DFT results

| Crystal | Symmetry | Theory | Remark | Result |
|---|---|---|---|---|
| Nb₅VSn₂ | P-4m2 | DFT-PBE | - | site magnetic moment (max.) 0.58 μB; spontaneous magnetization 0.09 T; magnitude of the spin polarisation P at the Fermi energy 20 %; energy gain of the FM state over the most stable alternative spin configuration 11 meV per magnetic atom |
| La₂Co₆Ni₁₁C₃ | R-3m | DFT-r2SCAN | - | site magnetic moment (max.) 1.64 μB; spontaneous magnetization 0.61 T; magnitude of the spin polarisation P at the Fermi energy 36 %; energy gain of the FM state over the most stable alternative spin configuration 10.2 meV per magnetic atom |
| K₂CuCd₂O₂(CO₃)₂ | Cmce | DFT-r2SCAN | - | site magnetic moment (max.) 0.52 μB; spontaneous magnetization 0.00 T; energy gain of the FM state over the most stable alternative spin configuration -84 meV per magnetic atom |
| GdMg₄Tl₃ | P4/mmm | DFT-r2SCAN | - | site magnetic moment (max.) 7.38 μB; spontaneous magnetization 0.00 T; magnitude of the spin polarisation P at the Fermi energy 0.0 %; energy gain of the FM state over the most stable alternative spin configuration -65.1 meV per magnetic atom |
| Sc2Al | I4/mcm | DFT-r2SCAN | - | site magnetic moment (max.) 0.31 μB; spontaneous magnetization 0.21 T; magnitude of the spin polarisation P at the Fermi energy 23 %; energy gain of the FM state over the most stable alternative spin configuration 14 meV per magnetic atom |
| BaLaFe₈ | P-3m1 | DFT-r2SCAN | the magnetic order is undecided | site magnetic moment (max.) 2.90 μB; spontaneous magnetization 0.00 T; magnitude of the spin polarisation P at the Fermi energy 0.0 %; energy gain of the FM state over the most stable alternative spin configuration -2 meV per magnetic atom |
| Na₂FeTeO₆ | C2 | r²SCAN+U | - | site magnetic moment (max.) 3.44 μB; spontaneous magnetization 0.29 T |
| Na₂Fe(SO₄)₂ | C2 | DFT-r2SCAN | - | site magnetic moment (max.) 3.49 μB; spontaneous magnetization 0.00 T; energy gain of the FM state over the most stable alternative spin configuration -3 meV per magnetic atom |